DFT results

splitting of a free, rearranged RuO$_{2}$I$_{2}$⁺ ion into neutral RuO$_{2}$I and a singly charged iodine cation / ωB97M-V//ωB97X-D3(BJ) (remark: not checked against measurements; includes a large, rough spin-orbit shift) / D(0 K): 2.44 eV
the gas-phase dissociation VOCl⁻ → VCl⁻ + O / ωB97M-V//ωB97X-D3(BJ) (remark: not checked against measurements; unsure, as CCSD(T) disagrees) / D(0 K): 6.84 eV
Zr(SH) + SH⁺ product channel in the gas-phase dissociation of Zr(SH)$_{2}$⁺ / ωB97M-V//ωB97X-D3(BJ) (remark: not checked against measurements; a ground state's spin is unsure) / D(0 K): 7.70 eV
gas-phase dissociation c-C4H6F2⁺ → C4H5F2⁺ (SMILES FC1(F)[CH]CC1) (rearranged) + H, parent molecule: 1,1-difluorocyclobutane / ωB97M-V//ωB97X-D3(BJ) (remark: not checked against measurements) / D(0 K): 1.23 eV
gas-phase dissociation MoCl4(PMe3)2⁺ → MoCl3(PMe3)2 + Cl⁺ / ωB97M-V//ωB97X-D3(BJ) (remark: not checked against measurements) / D(0 K): 8.73 eV
gas-phase unimolecular decomposition of the HfF$_{2}$(NH$_{3}$) cation to HfF(NH$_{3}$) + F⁺ / ωB97M-V//ωB97X-D3(BJ) (remark: not checked against measurements) / D(0 K): 18.11 eV
the gas-phase dissociation AsH(CF3)⁺ (rearranged) → As(CF3) + H⁺ / ωB97M-V//ωB97X-D3(BJ) (remark: not checked against measurements) / D(0 K): 7.63 eV
unimolecular decomposition of the free AsH$_{2}$(NCO) cation to H + AsH(NCO)⁺ / ωB97M-V//ωB97X-D3(BJ) (remark: not checked against measurements) / D(0 K): 1.82 eV
gas-phase dissociation ZrCp(NMe2)⁺ (rearranged) → ZrCp + NMe2⁺ / ωB97M-V//ωB97X-D3(BJ) (remark: not checked against measurements; a ground state's spin is unsure; the ion is taken intact, though it has a lower isomer) / D(0 K): 7.46 eV
GaH(NH$_{2}$) + NH$_{2}$⁺ product channel in the gas-phase dissociation of GaH(NH$_{2}$)$_{2}$⁺ / ωB97M-V//ωB97X-D3(BJ) (remark: not checked against measurements) / D(0 K): 6.06 eV
gas-phase dissociation Mo(MeCp)(NO)⁻ → Mo(MeCp) + NO⁻ / ωB97M-V//ωB97X-D3(BJ) (remark: not checked against measurements) / D(0 K): 4.38 eV
gas-phase dissociation TiCl3(NHtBu)⁻ → TiCl2(NHtBu) + Cl⁻ / ωB97M-V//ωB97X-D3(BJ) (remark: not checked against measurements) / D(0 K): 2.73 eV